According to r²SCAN, a Ru_Sc substitutional defect at the Σ3 (112)[1-10] symmetric tilt GB in Al3Sc (L1_2) (one solute atom per 1.64 nm²) (remark: not checked against measurements) has an energy of the solute at its most stable segregation site minus that on a substitutional site in bulk Al3Sc of -1.47 eV.